An O atom (bonded to 1 In, 1 Ga and 2 Zn; 2.96 Å from the defect) at interstitial H (charge +1; as a hydroxyl; nearest metals Zn at 2.4 Å, Zn at 2.5 Å, Zn at 2.5 Å, In at 2.7 Å and Ga at 2.9 Å) in amorphous InGaZnO4 was studied in r2SCAN meta-GGA (remark: not checked against measurements; a learned potential made the glass; without the cell's charged background, about 0.2 eV higher per unit of positive charge; with the core hole its sign may differ), where its initial-state O 1s core-level binding energy shift relative to the O average in the defect-free film equals -0.15 eV and its initial-state O 1s core-level binding energy shift relative to the same atom in the defect-free structure equals 0.07 eV.